First-principles data

| crystal | space group | case | functional | remark | result |
|---|---|---|---|---|---|
| rhombohedral Bi | R-3m | - | r²SCAN+D3(BJ) | doubtful | density of states within about 0.4 eV of the Fermi level 0.174 states/eV per atom |
| InPt₄La | F4̄3m | V_Pt⁰, periodic cell with 24 atoms | DFT (PBE) | - | density of states within about 0.4 eV of the Fermi level 0.444 states/eV per atom |
| LaSe | Immm | - | DFT (PBEsol) | - | density of states within about 0.4 eV of the Fermi level 0.571 states/eV per atom; Drude plasma energy (mean over directions) 5.550 eV; resistivity times mean free path, ρλ (mean over directions) 11.61 10⁻¹⁶ Ω m² |
| vulcanite (CuTe) | Pmmn | Oᵢ⁰, periodic cell with 32 atoms | PBE+D3(BJ) | - | density of states within about 0.4 eV of the Fermi level 0.369 states/eV per atom |